Calculated properties

* InGaZnO4 (amorphous), O atom (bonded to 1 In, 1 Ga and 2 Zn at 1.86 to 2.25 Å), defect-free, melt-quenched sample 1: DFT-r2SCAN (remark: such values missed their lab check; a learned potential made the glass) quadrupole coupling C_Q of ¹⁷O 2.65 MHz, field-gradient asymmetry η 0.25